Calculated properties

Q: What does r²SCAN give for tetragonal Lu₂AsS (I4₁/amd)?
A: The mean atomic volume is 21 A^3/atom.

Q: What does the free ion's multiplets give for trigonal BaEuAl₄O₈ (P3̄1m)?
A: The μ_eff (free f ion, 300 K) is 7.9 μ_B.

Task: estimate the derived from r²SCAN and from AFQMC on cohesion (with the RPA's size correction) result for orthorhombic LiSi₂N₃ (Cmc2₁).
Answer: volume-normalised AFQMC cohesive energy 0.580 eV/Å³

Task: estimate the r²SCAN result for rocksalt lanthanum monosulfide.
Answer: calculated density 5.56 g/cc, formation energy with respect to competing phases -132 meV per atom, cohesive energy 5.88 eV per atom and electronic DOS g(EF) 0.59 per eV per atom
Experimentally, LaS (Fm-3m) has a density of 5.75 g/cm³ (293 K) and a cohesive energy of 281 kcal/mol, or 6.093 eV per atom (298 K).

Q: What does PBE give for GdAlF6 (Fm-3m)?
A: The E_form is -3.8 eV per atom.

Q: What does PBE give for cubic AcTe (Pm3̄m)?
A: The mean atomic volume is 34 A^3/atom.

Task: estimate the r²SCAN+U result for orthorhombic KMn₂O₃ (Cmc2₁).
Answer: calculated density 3.60 g/cc, formation energy with respect to competing phases 114 meV per atom and electronic DOS g(EF) 0.24 per eV per atom

Task: estimate the r²SCAN+U result for monoclinic Al₅CrO₆(OH)₆ (P2₁/m).
Answer: calculated density 3.55 g/cc and formation energy with respect to competing phases 4 meV per atom

Task: estimate the r²SCAN+U result for monoclinic Na₂Mn₃F₁₂ (P2).
Answer: theoretical min. direct gap 0.64 eV

Task: estimate the r²SCAN result for triclinic Li₈Sb₂O₈(O₂) (P1̄).
Answer: E_form -1.9 eV per atom

Q: What does PBE force theorem, Monte Carlo give for La2Mn2Si2C (C2/m) (transition: Néel)?
A: The Néel temperature T_N from force-theorem exchange parameters is 413 K.

Q: What does r²SCAN+U give for tetragonal Rb₂CoPdF₆ (P4/mmm)?
A: The maximum local magnetic moment is 2.59 μ_B and the magnetic energy difference ΔE = E_other − EFM (lowest-energy other order) is -174 meV per magnetic atom.

Task: estimate the PBE result for tetragonal PrMo₂Si₂C (P4/mmm) (remark: 4f moments left out).
Answer: magnetization M 0.0 μB/atom

Q: What does r²SCAN give for orthorhombic NaCaMo₂O₆ (Pmc2₁)?
A: The calculated density is 5.06 g/cc, the formation energy with respect to competing phases is 26 meV per atom, the cohesive energy is 5.56 eV per atom and the electronic DOS g(EF) is 0.19 per eV per atom.

Task: estimate the r²SCAN result for tetragonal bismuth dioxide (P4₂/mnm).
Answer: calculated density 8.70 g/cc, formation energy with respect to competing phases 96 meV per atom, cohesive energy 3.66 eV per atom and electronic DOS g(EF) 0.35 per eV per atom

Task: estimate the r²SCANh result for monoclinic Ba₂NdBiO₆ (C2/m).
Answer: calculated density 7.26 g/cc and formation energy with respect to competing phases -72 meV per atom

Task: estimate the r²SCAN+rVV10 result for tetragonal MgBe₂N₂ (I4/mmm).
Answer: E_form -0.8 eV per atom

Q: What does r²SCAN+rVV10 give for tetragonal CsIn₄Br₅ (I4)?
A: The calculated density is 4.43 g/cc, the formation energy with respect to competing phases is 82 meV per atom and the cohesive energy is 2.81 eV per atom.

Q: What does r²SCAN give for monoclinic YNi₃As₂ (C2/m)?
A: The magnetization M is 0.0 μB/atom.

Task: estimate the r²SCAN result for BaPd2As4 (I4/mmm).
Answer: calculated density 6.51 g/cc, formation energy with respect to competing phases 115 meV per atom, cohesive energy 3.67 eV per atom and electronic DOS g(EF) 0.30 per eV per atom

Q: What does r²SCAN+rVV10 give for tetragonal Ca₄SbAsO (P4/nmm)?
A: The E_form is -1.9 eV per atom.

Q: What does r²SCAN give for rhombohedral Mg₂Ni₃Be (R3̄m)?
A: The magnetization M is 0.0 μB/atom.

Q: What does HSE06 give for monoclinic iron(II) fluoride (C2/m)?
A: The theoretical band gap is 3.5 eV.

Q: What does r²SCAN give for orthorhombic Cu₂FeSiS₄ (Pmn2₁)?
A: The modulus of rigidity (G) is 34 GPa and the modulus of elasticity is 90 GPa.

Task: estimate the r²SCAN+U result for LiMnMo2O8 (P1).
Answer: maximum local magnetic moment 3.37 μ_B, saturation magnetisation μ_0M_s 0.00 T and magnetic energy difference ΔE = E_other − EFM (lowest-energy other order) -1 meV per magnetic atom

Task: estimate the HSE06 result for rhombohedral Li₆ZnON₂ (R3̄m).
Answer: E_form -0.8 eV per atom

Task: estimate the r²SCAN+rVV10 result for trigonal Ag₂SnCl₆ (P3̄1c).
Answer: mean atomic volume 24 A^3/atom

Task: estimate the HSE06 result for CsGaCl4 (I-4).
Answer: theoretical band gap 6.0 eV

Task: estimate the r²SCAN+rVV10 result for cubic KRaBi (F4̄3m).
Answer: magnetization M 0.0 μB/atom

Q: What does PBE give for cubic YCu₄In (F4̄3m)?
A: The mean atomic volume is 16 A^3/atom.

Task: estimate the r²SCAN+rVV10 result for rhombohedral KMg₄BiP₂ (R3̄m).
Answer: magnetization M 0.0 μB/atom

Task: estimate the r²SCAN+U result for monoclinic La₂RuVO₆ (P2₁/c) (remark: the magnetic order is undecided).
Answer: maximum local magnetic moment 1.41 μ_B, saturation magnetisation μ_0M_s 0.00 T and magnetic energy difference ΔE = E_other − EFM (lowest-energy other order) -68 meV per magnetic atom